Calculations on antiperovskite Fe3ZnC with LAK yield a magnetic moment of 1.4 Bohr magnetons per atom.